DFT results

At the r²SCAN ΔSCF level, an O atom (neighbours Ga at 1.82 Å (which has 4 O), Ga at 1.90 Å (4 O), In at 2.25 Å (5 O), In at 2.56 Å (7 O); 2.57 Å from the defect) at an O vacancy (charge +2; the missing O was bonded to 2 In and 1 Ga; nearest metals Ga at 2.5 Å, In at 2.5 Å, In at 2.6 Å, Ga at 2.7 Å and In at 3.4 Å) in amorphous oxide of In and Ga in the atomic ratio 1:1 (remark: not checked against measurements; a learned potential made the glass; without the cell's charged background, about 0.2 eV higher per unit of positive charge) shows an O 1s chemical shift in binding energy, referenced to the average of all O sites in the defect-free film of 0.93 eV.
According to r²SCAN ΔSCF, an O atom (neighbours Zn at 1.95 Å (which has 4 O), In at 2.11 Å (5 O), In at 2.16 Å (6 O), In at 2.24 Å (6 O)) in a-InGaZnO (In:Ga:Zn = 2:2:1) (defect-free, quenched sample 3) (remark: not checked against measurements; a learned potential made the glass) has an O 1s chemical shift in binding energy, referenced to the average of all O sites in the defect-free film of 0.18 eV.
According to HSE06 ΔSCF on r²SCAN+rVV10 geometries, an O atom (in C6MoO6; bonded to C; 5.1 Å above the adsorbate-free surface's top heavy atom) of reacted Mo(CO)6 (turned into C6H2MoNO6 (with NH2 from the slab, on Si)) on non-crystalline Si3N4 functionalized with NH2 at 4.3 groups/nm² and NH at 4.3 groups/nm² (coverage 0.86 per nm²) (remark: not checked against measurements; one small patch, and a learned potential made the glass; the surface is metastable, as it has a lower form; other products may be lower) has a core-level O 1s binding-energy shift (relative to O bonded to C in gaseous hexacarbonylmolybdenum) of -3.00 eV.
According to LAK ΔSCF on r²SCAN geometries, an O atom (of a hydroxyl; neighbours Ga at 1.97 Å (which has 5 O), Zn at 2.10 Å (4 O), Zn at 2.21 Å (4 O); H at 0.971 Å; 0.97 Å from the defect) at interstitial H (charge +1; as a hydroxyl; nearest metals Ga at 2.3 Å, Zn at 2.4 Å, Zn at 2.5 Å, Zn at 2.6 Å and In at 3.1 Å) in a-InGaZnO (In:Ga:Zn = 1:1:2) (remark: a learned potential made the glass; without the cell's charged background, about 0.2 eV higher per unit of positive charge) has an O 1s chemical shift in binding energy, referenced to the average of all O sites in the defect-free film of 2.22 eV.